Simulation summary

Within PBEsol, HfNb₂ (No. 63) is found to have a volume of 18.8 Å³ per atom.